DFT results

When a Sb_Te center in zinc-blende CdTe in F-43m is calculated with r²SCAN+rVV10 with HSE06 band edges (remark: further charges may be stable), the number of singly occupied orbitals in the 0 charge state is 1 and the number of singly occupied orbitals in the -1 charge state is 0.00. We ran r²SCAN+rVV10 with HSE06 band edges on a Fe_Mo center in 2H-MoSe2 (remark: The perfect crystal gains by a distortion that a defect or a carrier set off in another calculation, so it is probably unstable at 0 K, and these numbers are for the undistorted form) and found that its number of singly occupied orbitals in the +1 charge state is 1, its number of singly occupied orbitals in the 0 charge state is 2, its number of singly occupied orbitals in the -1 charge state is 3 and its number of singly occupied orbitals in the -2 charge state is 4. When an Al_Zn center in BaZn3V2O8(OH)2 in R-3m is calculated with r²SCAN with HSE06 band edges (remark: further charges may be stable; By its imaginary polar vibration the perfect crystal would distort at 0 K, and these numbers are for the undistorted form), the number of singly occupied orbitals in the +1 charge state is 0.00 and the number of singly occupied orbitals in the 0 charge state is 1. We ran r²SCAN with HSE06 band edges on an Al_Mg center in Mg6SnO8 in Fm-3m (remark: further charges may be stable; The perfect crystal gains by a distortion that a defect or a carrier set off in another calculation, so it is probably unstable at 0 K, and these numbers are for the undistorted form) and found that its number of singly occupied orbitals in the +1 charge state is 0.00 and its number of singly occupied orbitals in the 0 charge state is 1. We ran r²SCAN with HSE06 band edges on N on O's site in Bi2Ti2O7 in C2/m (site 4i at 0.39 0 0.77) (remark: further charges may be stable) and found that its number of singly occupied orbitals in the +3 charge state is 0.00, its number of singly occupied orbitals in the 0 charge state is 1 and its number of singly occupied orbitals in the -1 charge state is 0.00. We ran r²SCAN with HSE06 band edges on a V_Bi center in YBiO4 in P2/c and found that its number of singly occupied orbitals in the +3 charge state is 0.00, its number of singly occupied orbitals in the +2 charge state is 1, its number of singly occupied orbitals in the +1 charge state is 0.00 and its number of singly occupied orbitals in the 0 charge state is 1. When a N_Se center in SnSiSe3 in P2_1/c (4e Wyckoff site, (x, y, z) = (0.51, 0.72, 0.81)) is calculated with r²SCAN+rVV10 with HSE06 band edges (remark: further charges may be stable), the number of singly occupied orbitals in the 0 charge state is 1 and the number of singly occupied orbitals in the -1 charge state is 0.00. When a H_i center in Mg3Nb2O8 in Cmce is calculated with r²SCAN with HSE06 band edges, the number of singly occupied orbitals in the +1 charge state is 0.00, the number of singly occupied orbitals in the 0 charge state is 1 and the number of singly occupied orbitals in the -1 charge state is 0.00. When a La_Mg center in La2MgNiO6 in R-3 is calculated with r²SCAN with HSE06 band edges (remark: further charges may be stable), the number of singly occupied orbitals in the +1 charge state is 0.00 and the number of singly occupied orbitals in the 0 charge state is 1. When a Se_Hg center in HgZn2Se3 in Cc is calculated with r²SCAN+rVV10 with HSE06 band edges (remark: further charges may be stable), the number of singly occupied orbitals in the +2 charge state is 0.00, the number of singly occupied orbitals in the +1 charge state is 1, the number of singly occupied orbitals in the 0 charge state is 0.00 and the number of singly occupied orbitals in the -2 charge state is 0.00. When a Na_Hg center in Na4HgP2 in R-3m is calculated with r²SCAN+rVV10 with HSE06 band edges (remark: further charges may be stable), the number of singly occupied orbitals in the 0 charge state is 1 and the number of singly occupied orbitals in the -1 charge state is 0.00. We ran r²SCAN with HSE06 band edges on a S_F center in Ba2ZnF6 in I4/mmm (4c site (0, 0.5, 0)) (remark: further charges may be stable) and found that its number of singly occupied orbitals in the +2 charge state is 1, its number of singly occupied orbitals in the +1 charge state is 0.00, its number of singly occupied orbitals in the 0 charge state is 1 and its number of singly occupied orbitals in the -1 charge state is 0.00. We ran r²SCAN with HSE06 band edges on a Si_V center in triclinic Mg2V2O7 (Wyck. 2i, x/a = 0.36, y/b = 0.29, z/c = 0.86) and found that its number of singly occupied orbitals in the +2 charge state is 1, its number of singly occupied orbitals in the +1 charge state is 0.00, its number of singly occupied orbitals in the 0 charge state is 1 and its number of singly occupied orbitals in the -1 charge state is 0.00. We ran r²SCAN with HSE06 band edges on a Re_W center in Zn2WO4 in C2/c and found that its number of singly occupied orbitals in the +1 charge state is 0.00, its number of singly occupied orbitals in the 0 charge state is 1 and its number of singly occupied orbitals in the -1 charge state is 2. When N on P's site in BaP3 in C2/m (site 8j at 0.08 0.27 0.71) is calculated with r²SCAN+rVV10 with HSE06 band edges, the number of singly occupied orbitals in the +1 charge state is 1 and the number of singly occupied orbitals in the 0 charge state is 0.00. We ran r²SCAN with HSE06 band edges on a Ce_Si center in beta-Si3N4 (remark: further charges may be stable) and found that its number of singly occupied orbitals in the +1 charge state is 1, its number of singly occupied orbitals in the 0 charge state is 0.00, its number of singly occupied orbitals in the -1 charge state is 1 and its number of singly occupied orbitals in the -2 charge state is 2. When I on Te's site in RhGeTe3 in R-3 is calculated with r²SCAN+rVV10 with HSE06 band edges, the number of singly occupied orbitals in the +1 charge state is 0.00, the number of singly occupied orbitals in the 0 charge state is 1 and the number of singly occupied orbitals in the -1 charge state is 0.00. When a N_Se center in BaYCuSe3 in Cmcm (4c site (0, 0.93, 0.25)) is calculated with r²SCAN+rVV10 with HSE06 band edges (remark: further charges may be stable), the number of singly occupied orbitals in the 0 charge state is 1 and the number of singly occupied orbitals in the -1 charge state is 0.00. When a V_Ga center in luzonite-type Ga0.75Al0.25As is calculated with r²SCAN with HSE06 band edges (remark: further charges may be stable), the number of singly occupied orbitals in the +3 charge state is 0.00, the number of singly occupied orbitals in the +1 charge state is 0.00, the number of singly occupied orbitals in the -1 charge state is 2, the number of singly occupied orbitals in the -2 charge state is 1 and the number of singly occupied orbitals in the -3 charge state is 0.00. We ran r²SCAN with HSE06 band edges on Si on V's site in Ag2VO2(AsO4) in P-1 and found that its number of singly occupied orbitals in the +1 charge state is 0.00, its number of singly occupied orbitals in the 0 charge state is 1 and its number of singly occupied orbitals in the -1 charge state is 0.00. When a V_Zn center in BaZnO2 in P3_121 is calculated with r²SCAN with HSE06 band edges (remark: further charges may be stable), the number of singly occupied orbitals in the +2 charge state is 0.00, the number of singly occupied orbitals in the +1 charge state is 1, the number of singly occupied orbitals in the 0 charge state is 2, the number of singly occupied orbitals in the -1 charge state is 1 and the number of singly occupied orbitals in the -2 charge state is 0.00. We ran r²SCAN with HSE06 band edges on interstitial O in SmOF in R-3m and found that its number of singly occupied orbitals in the +2 charge state is 0.00, its number of singly occupied orbitals in the +1 charge state is 1, its number of singly occupied orbitals in the 0 charge state is 0.00, its number of singly occupied orbitals in the -1 charge state is 1 and its number of singly occupied orbitals in the -2 charge state is 0.00. When a Ba_K center in KSnO(PO4) in Pna2_1 (4a site at (0.13, 0.78, 0.26)) is calculated with r²SCAN with HSE06 band edges (remark: further charges may be stable), the number of singly occupied orbitals in the +1 charge state is 0.00 and the number of singly occupied orbitals in the 0 charge state is 1. When a Te_Sb center in InSbS3 in Pnma is calculated with r²SCAN+rVV10 with HSE06 band edges, the number of singly occupied orbitals in the +1 charge state is 0.00, the number of singly occupied orbitals in the 0 charge state is 1 and the number of singly occupied orbitals in the -1 charge state is 0.00.